First-principles data

compound & case & theory & remark & result \\
\hline
two-atom system of uncharged Co and Sn in free space & head-on impact, CM-frame energies, lowest electronic state obtained & scalar-relativistic Hartree-Fock & not checked against measurements & internuclear separation at closest approach for E = 1 eV 2.146 angstrom; internuclear separation at closest approach for E = 3 eV 1.965 angstrom; internuclear separation at closest approach for E = 10 eV 1.685 angstrom; internuclear separation at closest approach for E = 30 eV 1.400 angstrom; internuclear separation at closest approach for E = 100 eV 1.113 angstrom; internuclear separation at closest approach for E = 300 eV 0.859 angstrom \\
two-atom system of uncharged N and Se in free space & head-on impact, CM-frame energies, lowest electronic state obtained & scalar-relativistic CCSD(T) & not checked against measurements & internuclear separation at closest approach for E = 3000 eV 0.2475 angstrom \\